Fe transport along the Σ7 symmetric tilt grain boundary of fcc Al (boundary plane (321), tilt axis [-111]) by r²SCAN (remark: this method missed its lab check; metastable, as the host can rebuild around the defect) -> migration energy of the Fe–vacancy pair on Al sites along [-111] 1.25 eV, migration energy of the Fe–vacancy pair on Al sites along [1-45] 1.25 eV